Ca2ReAgH6 (Fm-3m), temperature: 600, bands: hse06, doping: 21
functional: Boltzmann transport at a constant relaxation time (r²SCAN's bands fitted to HSE06's, with spin-orbit coupling)
n-type Seebeck coefficient S (CRTA, n = 10²¹ cm⁻³, T = 600 K): -88 uV/K
m*<sub>cond</sub> (n-type, n = 10²¹ cm⁻³, T = 600 K): 0.81 m_0
electron complexity factor at 600 K and n = 10²¹ cm⁻³: 2.7
doping-optimized n-type power factor at 600 K for a 10 fs scattering time: 29.8 μW/(cm K²)
doping-optimised n-type power factor along the most favourable axis at 600 K for a 10 fs scattering time: 29.8 μW/(cm K²)
best-to-worst-axis S²σ ratio at 600 K, at the electron concentration that maximises the best-axis S²σ: 1.0